Computed values

| formula | symmetry | case | measured | theory | remark | result |
|---|---|---|---|---|---|---|
| GeSi | No. 62 | (001) face, H-passivated thin film, t = 10.3 Å | - | rev-vdW-DF2 | doubtful: it includes the strain energy of another functional's geometry | surface energy γ relative to the bulk crystal and gas-phase H₂ 0.348 J/m^2 |
| B₂C₂La | No. 127 | - | - | PBE+D3(BJ) | - | electronic DOS in a window of about ±0.4 eV centered on the Fermi energy 0.195 states/eV per atom |
| alpha-SnO | P4/nmm | sheet, 2 layers | SnO (P4/nmm): electron affinity 3.8 eV (printed film about 4 nm thick, UPS) | optB88-vdW | - | CBM depth below vacuum 3.46 eV |
| L12 Pt3Mn | Pm-3m | (111) surface, 6.8 Å film | - | r2SCAN | - | electronic DOS in a window of about ±0.2 eV centered on the Fermi energy 0.822 states/eV per atom; spin polarisation of the electronic states near the Fermi level -15.75 %; maximum local spin moment 4.289 μ_B |